Calculated properties

Task: estimate the G0W0@r²SCAN (with r²SCAN's spin-orbit coupling added) result for Bi2O3 (Fd-3m).
Answer: theoretical least direct gap by G0W0 with spin-orbit coupling 3.93 eV and theoretical excess of the least direct gap over the band gap by G0W0 with spin-orbit coupling 0.07 eV

Task: estimate the G0W0@r²SCAN (with r²SCAN's spin-orbit coupling added) result for Nb₂TaN₅ (Cmcm, No. 63).
Answer: theoretical least direct gap by G0W0 with spin-orbit coupling 1.84 eV and theoretical excess of the least direct gap over the band gap by G0W0 with spin-orbit coupling 0.24 eV

Q: What does G0W0@r²SCAN (with r²SCAN's spin-orbit coupling added) give for CsSrSb (P4/nmm)?
A: The theoretical least direct gap by G0W0 with spin-orbit coupling is 2.42 eV and the theoretical excess of the least direct gap over the band gap by G0W0 with spin-orbit coupling is 0.00 eV.

Q: What does G0W0@r²SCAN (with r²SCAN's spin-orbit coupling added) give for Tl2SnS3 (Pnma)?
A: The theoretical least direct gap by G0W0 with spin-orbit coupling is 1.78 eV and the theoretical excess of the least direct gap over the band gap by G0W0 with spin-orbit coupling is 0.00 eV.